{"compound": "gas-phase reaction CoF2 → CoF + F", "method": "CCSD(T)//PBE0-D3(BJ)", "remark": "the program warned about an electronic state; a large T1 diagnostic", "bond dissociation energy at 298 K (as an enthalpy) [kJ mol⁻¹]": 533.8}
{"compound": "polar o-phase (Pca21) ZrO₂ (101) film with 8 layers of metal ions and vacuum on both sides", "system": "polar axis [001], NH₃-covered surfaces (3 NH₃/37 Å² each)", "method": "r²SCAN+rVV10", "remark": "not checked against measurements; it may have no barrier to the lower form; sensitive to the arrangement of H; only metastable; the k-mesh can miss a band edge", "ionization energy at the positive polar face [eV]": 3.34, "IP on the negative side of the polarization [eV]": 5.21, "E_vac − E_CBM at the positive polar face [eV]": 0.70, "E_vac − E_CBM at the negative polar face [eV]": 2.57, "calculated band gap Eg (counting any surface states) [eV]": 2.65}
{"compound": "O interstitial in amorphous InGaZnO₄", "system": "at a site where it rests at charge 0 as a peroxide ion, with O bonded to Ga at 1.86 Å, and O bonded to Zn at 2.01 Å, In at 2.15 Å, Fermi level at the conduction band minimum, against ½O2", "method": "DD-PBE0", "remark": "a learned potential made the glass; not checked against measurements, and a related check on crystals missed; one site in one model", "formation energy in charge state 0 [eV]": 0.77, "formation energy in charge state -2 [eV]": -1.90}
{"compound": "a-InGaZnO (In:Ga:Zn = 4:1:1)", "system": "O atom (neighbours Ga at 1.86 Å (which has 4 O), In at 2.10 Å (5 O), In at 2.20 Å (6 O); 2.3 Å from the defect) at interstitial H (charge 0; as H on metal; nearest metals In at 2.2 Å, In at 2.6 Å, Ga at 2.6 Å, In at 2.7 Å and In at 3.0 Å)", "method": "HSE06 on r²SCAN geometries", "remark": "a learned potential made the glass; the structure isn't a minimum in HSE06; this form is never the stable one in HSE06", "Ns↑ − Ns↓ in the atom's PAW sphere [electrons]": 0.003, "p-orbital spin population in the atom's PAW sphere [electrons]": 0.055}
{"compound": "Si₀.₅Ge₀.₅(100)(2×1) at 1 ML Cl coverage (one Cl on each dimer atom)", "system": "reaction PCl3 → PCl2* + Cl* (opening one of the surface's Si-Ge bonds), 1.22 nm² of surface per supercell", "method": "optB88-vdW//r²SCAN+rVV10", "remark": "r2SCAN+rVV10 missed its lab check on barriers; one random arrangement of the alloy", "ΔE‡ (from the adsorbed state) [eV]": 1.81, "ETS relative to the separated reactants [eV]": 1.41}
{"compound": "gaseous B(OiPr)2⁻", "system": "singlet, anion of: diisopropoxoboron", "method": "ωB97X-D3(BJ)", "Hirshfeld charge on B [e]": -0.28, "Hirshfeld charge on each isopropoxo ligand [e]": -0.36}
{"compound": "hcp Ru(0001) / 3.5 O atoms per nm² / fcc Rh(111) junction", "system": "ordered bottom → top, strained ≤0.3%, close-packed directions in parallel", "method": "LAK + Landauer transport", "remark": "the same calculation in r2SCAN missed its lab check on sharp joins of pure metals; an idealized interface; a lower structure may exist", "area-normalized resistance [fΩ m²]": 0.437, "mean electron reflection probability for incidence from the lower Ru [%]": 39.2, "electron reflection coefficient R (mean), top Rh side incidence [%]": 52.5, "ballistic Landauer conductance per unit area [×10¹⁵ S/m²]": 1.050}
{"compound": "amorphous SiO2 with 4.1 OH per nm²", "system": "phenol adsorbed, 1.45 nm² cell, gas at 10 Pa", "method": "transition-state theory on r²SCAN+rVV10", "remark": "not checked against measurements; one patch of a glass that a learned potential made; the reference surface relaxed to a lower form; the slab has a lower form", "log10 of the equilibrium fractional coverage of the molecular (non-dissociated) precursor state at 250 °C, ignoring its reactions": -3.8}
{"compound": "amorphous GaZnO_x (Ga/Zn = 1/1)", "system": "Ga atom (neighbours O at 1.75, 1.83 and 1.83 Å; nearest metal Zn at 2.66 Å; 2.08 Å from the defect) at an O vacancy holding one H (charge 0; as H on metal; the missing O was bonded to 2 Ga and 2 Zn; nearest metals Zn at 1.9 Å, Ga at 2.1 Å, Ga at 2.1 Å, Zn at 2.3 Å and Zn at 3.2 Å)", "method": "HSE06 on r²SCAN geometries", "remark": "not checked against measurements; a learned potential made the glass; this method's Ga and In couplings were 30 to 70% too small in two measured radicals; the isotropic part lacks core polarization; this form is never the stable one in HSE06", "⁶⁹Ga isotropic HFC constant [MHz]": 438, "smallest-magnitude principal value of the ⁶⁹Ga hyperfine tensor [MHz]": 382, "principal ⁶⁹Ga hyperfine coupling constant of intermediate magnitude [MHz]": 383, "⁶⁹Ga hyperfine tensor eigenvalue of greatest magnitude [MHz]": 551}
{"compound": "SrTiO₃ (perovskite, 8 f.u. cell, 4 La in place of Sr, 4 Ga in place of Ti)", "system": "1 SQS cell, stress = 0", "method": "r²SCAN+rVV10", "remark": "not checked against measurements", "excess energy over a mechanical mixture of 0.5 perovskite SrTiO₃ and 0.5 perovskite LaGaO₃ [meV per formula unit]": 15.6}
{"compound": "the gas-phase reaction Ru(iPr-amd)2(CO)2 + NH3 → Ru(NH2)(iPr-amd)(CO)2 + HiPr-amd", "system": "iPr-amd: N,N'-diisopropylacetamidinato", "method": "ωB97M(2)//PBE0-D3(BJ)", "remark": "not checked against measurements", "ΔH_rxn at 298 K [kJ mol⁻¹]": 148.8}
{"compound": "a shorted capacitor of wurtzite Al0.67Sc0.33N (0001) between Al(111) electrodes", "system": "8 cation planes thick, ordered alloy with zigzag chains of the rarer cation, fcc Al strained to fit the film, abrupt single-domain model, with 1/3 O added for each outermost cation at its top interface, polarized away from the top interface, at the interface that the polarization points away from", "method": "r²SCAN+rVV10", "remark": "not checked against measurements; an electrode reconstructed", "surface density of contacts between the film's Sc and the electrode's Al [per nm²]": 7.2, "smallest interatomic separation between film-side Sc and electrode-side Al [Å]": 3.28, "average contact length d_avg from scandium in the film to aluminum in the electrode [Å]": 3.33}
{"compound": "zincblende AlAs", "space_group": "F-43m, #216", "system": "Mg_{Al}, q = -1, defect density 1×10²⁰ cm⁻³, without phonon-carrier scattering", "method": "HSE06 (partly with r²SCAN force constants) + T-matrix and Boltzmann transport", "remark": "the same calculation in r2SCAN missed its lab check on dopants that give free carriers", "lattice thermal conductivity at 300 K with defect scattering from the mass difference only [W/(m K)]": 99.5}
{"compound": "boron-doped wurtzite Al₀.₆₇Sc₀.₃₃N (16.7% of cation sites)", "system": "(0001) film, -3% biaxial strain, one Al₂₄Sc₁₆B₈N₄₈ SQS", "method": "HSE06 on r²SCAN+rVV10 geometries", "remark": "this method missed its lab check", "calculated band gap Eg (counting any defect levels) [eV]": 3.45}
{"compound": "Ni-terminated δ-Ni₂Si(100) with Ta substituted for one Si atom 3.5 Å below the surface", "system": "axis convention b < a < c", "method": "rev-vdW-DF2", "remark": "this method missed its lab check on pure metals; the clean slab may be magnetic; metastable, as a structure with a displaced host atom lies lower", "substitution energy E_sub (Ta on the Si site, elemental solid reference states) [eV]": 1.57}
{"compound": "the Σ51 (551)[1-10] symmetric tilt grain boundary in bcc W", "method": "r²SCAN", "nearest-neighbour W–W spacing (minimum) [Å]": 2.44}
{"compound": "hydroxylated wurtzite ZnO(0001) (5.6 bridging OH nm⁻²)", "system": "reaction O-H* + AlCl3 → O-AlCl2* + HCl (first ligand exchange), slab model with a 1.08 nm² lateral cell", "method": "HSE06-D3(BJ)//r²SCAN+rVV10", "remark": "not checked against measurements; the polar slab has an unscreened field", "reaction energy from separated reactants to separated products [eV]": -2.40, "E(separated products, best site found) − E(separated reactants) [eV]": -2.44, "energy of the adsorbed products relative to the separated reactants, before desorption [eV]": -2.90, "energy required to desorb the gaseous product [eV]": 0.50}
{"compound": "Pd2Si", "space_group": "P-62m", "system": "free-standing 0.19 nm thick (0001) film, 1 atomic layer, both faces Pd/Si-terminated and cut 1.75 Å above the next Pd/Si layer, 300 K, current along [11-20]", "method": "PBEsol on rescaled r²SCAN geometries", "remark": "not checked against measurements", "Sharvin conductance per unit width [G₀/nm]": 3.02, "ballistic electrical conductance divided by cross-section area [×10¹⁵ S/m²]": 1.21, "per-area ballistic conductance ratio (G/A)/(G/A)_bulk": 3.44, "conductivity relative to bulk at the same constant relaxation time": 3.85}
{"compound": "ZnO (space group P63mc) doped with 1.2×10²¹ cm⁻³ La (2.78% of the Zn sublattice)", "system": "periodic neutral impurities, r2SCAN lattice of the undoped host, spin-orbit coupling neglected", "method": "TASK on r²SCAN geometries", "remark": "not checked against measurements", "number of conduction electrons per impurity atom": 1}
{"compound": "single Zn atom on Se-deficient freestanding monolayer 1H-WSe₂, one Se atom removed from the top surface", "method": "r²SCAN+rVV10", "remark": "this method missed its lab check", "binding energy at the most stable site, relative to the free atom (positive = bound) [eV]": 0.89, "saddle-point energy for passing through, measured from the free-atom limit [eV]": 3.19, "relative energy of the deepest site (zero: Zn atom in its bulk) [eV]": 0.79, "transition-state energy for passing through the sheet, relative to bulk Zn [eV]": 4.88, "lowest-energy-site energy with respect to an adatom on the pristine monolayer [eV]": -0.71, "energy of the penetration transition state referenced to the adatom on the pristine sheet [eV]": 3.38}
{"compound": "t-ZrO₂:Sb (P42/nmc) with 6.25% Sb on the cation sublattice and 1.56% charge-compensating V_O on the O sublattice", "system": "unstressed, disorder represented by a single Zr₃₀Sb₂O₆₃ quasirandom cell", "method": "LDA", "remark": "not checked against measurements", "tr(ε∞)/3": 5.75}
{"compound": "cubic AlRh", "space_group": "Pm-3m, #221", "system": "freestanding 2.95-nm-thick (110)-oriented thin film, decomposed using atomic-sphere projections, conduction along [001] at 300 K, film of 14 atomic planes", "method": "r²SCAN", "fraction of the ballistic conductance carried by layer 1 from the top (Al/Rh) [%]": 12.3, "fraction of the ballistic conductance carried by layer 2 from the top (Al/Rh) [%]": 7.8, "fraction of the ballistic conductance carried by layer 3 from the top (Al/Rh) [%]": 6.2, "fraction of the ballistic conductance carried by layer 4 from the top (Al/Rh) [%]": 5.7, "fraction of the ballistic conductance carried by layer 5 from the top (Al/Rh) [%]": 5.9, "fraction of the ballistic conductance carried by layer 6 from the top (Al/Rh) [%]": 6.0}
{"compound": "amorphous In-Ga-Zn oxide (In:Ga:Zn = 1:1:2)", "system": "O vacancy holding one H (charge 0; as H on metal; the missing O was bonded to 1 Ga and 2 Zn; nearest metals Ga at 1.8 Å, Zn at 2.1 Å, Zn at 2.7 Å, Zn at 2.8 Å and Zn at 3.7 Å)", "method": "HSE06 on r²SCAN geometries", "remark": "not checked against measurements; a learned potential made the glass; it may ionize in a larger cell; this form is never the stable one in HSE06", "standard deviation of the complete electron paramagnetic resonance line shape from hyperfine coupling to indium, gallium and hydrogen nuclei [mT]": 19.4, "rms EPR linewidth ΔB_rms (whole pattern, In, Ga and H hyperfine structure, top-contributing nucleus left out) [mT]": 15.1, "spin PR (fraction of the ~160-atom supercell)": 0.050}
{"compound": "hydrogen adatom on the (10-11) surface of ruthenium", "method": "rev-vdW-DF2", "Bader charge on the adsorbate (net) [e]": -0.26, "adsorption-induced work function shift Δφ for a surface area of 0.93 nm² per adsorbate [eV]": 0.01, "highest-frequency harmonic mode of the adsorbate [cm^-1]": 1157}